First-principles data

1. W6CoPtNi4 (Amm2), -4.5% biaxial strain in the (100) plane, other dimensions held: hybrid DFT (HSE06) density of states within about 0.4 eV of the Fermi level 0.486 states/eV per atom, energy relative to the unstrained cell 138.7 meV/atom, mean in-plane stress, positive in tension -41.57 GPa
2. Hf2TaNbS8 (P3m1): hybrid DFT (HSE06) density of states within about 0.4 eV of the Fermi level 0.283 states/eV per atom
3. C4OZr8 (P-4m2, tetragonal): WC density of states within about 0.4 eV of the Fermi level 0.539 states/eV per atom
4. Nb2CrMn3Ni6 (C2/m): DFT (r2SCAN) density of states within about 0.4 eV of the Fermi level 0.808 states/eV per atom, spin polarisation near the Fermi level -11.24 %, largest spin moment on one atom 3.495 μB
5. ordered Ti0.75Hf0.25Mn (Fmmm, orthorhombic), lattice parameters set to Ti3TaMn4 values: DFT (PBEsol) (remark: doubtful: the average over energy may be far from the value at the Fermi level itself, and can even change the other way) density of states within about 0.4 eV of the Fermi level 1.279 states/eV per atom
6. AlB5N3Sb3 (Amm2, orthorhombic): DFT (LDA) (remark: doubtful) density of states within about 0.4 eV of the Fermi level 0.260 states/eV per atom
7. NbMoTe4 (P-3m1), +2% biaxial strain in the (0001) plane, other dimensions held: rev-vdW-DF2 density of states within about 0.4 eV of the Fermi level 0.468 states/eV per atom, mean in-plane stress, positive in tension 2.663 GPa
8. C3Ge4Si5 (P3m1, trigonal), (0001) biaxial strain, ε = -0.8%: GFN1-xTB (tight binding) density of states within about 0.4 eV of the Fermi level 0.141 states/eV per atom, energy relative to the unstrained cell 1.343 meV/atom, mean in-plane stress, positive in tension -1.468 GPa
9. Au8InSn2 (C2/m, monoclinic), (001) biaxial strain, ε = -1.5%: DFT (LDA) density of states within about 0.4 eV of the Fermi level 0.330 states/eV per atom
10. Ni10Se4SiSn (Cmmm, orthorhombic): r2SCAN+rVV10 density of states within about 0.4 eV of the Fermi level 0.575 states/eV per atom
11. S5Se2TeZr4 (P3m1, trigonal), pressurized to 4 GPa: GFN1-xTB (tight binding) (remark: doubtful: it relaxed to a cell whose proportions differ from the given one's by over 8%) density of states within about 0.4 eV of the Fermi level 0.886 states/eV per atom
12. AlMnNi5 (P4/mmm, tetragonal): HSE12 (remark: not the ground state; doubtful: it relaxed to a cell whose proportions differ from the given one's by over 8%) density of states within about 0.4 eV of the Fermi level 0.305 states/eV per atom, spin polarisation near the Fermi level -28.72 %, largest spin moment on one atom 4.454 μB
13. Pt3Ni2CuAl6 (Cmmm), -2.25% biaxial strain in the (001) plane: DFT (PBEsol) density of states within about 0.4 eV of the Fermi level 0.367 states/eV per atom, energy relative to the unstrained cell 2.610 meV/atom, mean in-plane stress, positive in tension -1.554 GPa
14. CNbTi (P3m1, trigonal), P3m1 ordering, 25% unlike pairs: DFT (PBEsol) density of states within about 0.4 eV of the Fermi level 0.769 states/eV per atom, energy relative to the P-3m1 order with 12% unlike pairs 9.281 meV/atom
15. C8Hf3Sc5 (R-3m, rhombohedral): DFT (PBEsol) density of states within about 0.4 eV of the Fermi level 0.517 states/eV per atom
16. CuLa2O4 (Cmce, orthorhombic), uniaxial [010] strain of +3%: vdW-DF3-opt2 density of states within about 0.4 eV of the Fermi level 0.134 states/eV per atom